Calculated properties

crystal  case  theory  remark  result
an isolated pair of neutral Zn atoms  lowest electronic state found, relative to the separate atoms  scalar-relativistic MP2  not checked against measurements; less sure, as one determinant describes the pair poorly  energy relative to the separated atoms at R = 0.9 Å 168.0 eV
a-InGaZnO4 (cooling rate 3 K/ps)  Ga atom (with a share of the trapped electrons; neighbours O at 1.84, 1.90 and 1.99 Å; nearest metal In at 2.53 Å; 2.38 Å from the defect) at interstitial H (charge -1; as a hydroxyl; nearest metals Ga at 2.4 Å, Ga at 2.4 Å, Zn at 2.5 Å, In at 3.1 Å and In at 3.2 Å)  r2SCAN meta-GGA  not checked against measurements; a learned potential made the glass; metals trap two of the electrons, and in HSE06 such forms are almost never as stable as charge +1; includes a lasting rearrangement of the glass; without the cell's charged background, about 0.2 eV higher per unit of positive charge; with the core hole its sign may differ  initial-state Ga 1s binding energy relative to the average for gallium in the defect-free film 0.19 eV; initial-state chemical shift of the Ga 1s XPS binding energy from the same atom's defect-free value 0.38 eV
amorphous oxide with a metal composition of In:Ga:Zn = 2:1:3  O atom (bonded to 1 In, 1 Ga and 1 Zn; 2.63 Å from the defect) at an O vacancy holding one H (charge +1; as H on metal; the missing O was bonded to 1 In, 2 Ga and 1 Zn; nearest metals Ga at 1.8 Å, Zn at 2.0 Å, Ga at 2.3 Å, In at 2.6 Å and In at 3.3 Å)  r2SCAN meta-GGA  not checked against measurements; a learned potential made the glass; without the cell's charged background, about 0.2 eV higher per unit of positive charge; with the core hole its sign may differ  initial-state O 1s binding energy relative to the average for oxygen in the defect-free film -0.08 eV; initial-state chemical shift of the O 1s XPS binding energy from the same atom's defect-free value 0.17 eV
amorphous HfO2 on an amorphous InGa3Zn2O8 substrate  O atom (bonded to 1 Ga at 1.90 Å and 2 Hf at 2.01 to 2.05 Å; 0.7 Å into the amorphous HfO2 from the interface) in a stack  HSE06 ΔSCF  atoms' shifts narrowly missed their lab check; one small model of the interface; includes this model's interface dipole  ΔBE(O 1s) vs. the amorphous InGa3Zn2O8 interior mean 0.10 eV